Calculated properties

CCoIrMgRu (Pmmm, #47), (1+1) SL by HSE06 (remark: doubtful: it includes the strain energy of another functional's geometry) => heat of formation 0.01 eV atom⁻¹
ordered Zr2Te0.25Se0.5S0.25 (Cm, #8), (1+1) SL by SevenNet-0 (machine-learned potential) => Debye temperature from elastic constants 252.9 K
AlSiTa (Pmn21, #31), (2+2) SL by LAK (remark: doubtful: it includes the strain energy of another functional's geometry) => heat of formation -0.19 eV atom⁻¹
CCrV2 (Cmcm, #63) by SevenNet-0 (machine-learned potential) (remark: doubtful: it relaxed to a cell whose proportions differ from the given one's by over 8%) => bulk modulus K 234 GPa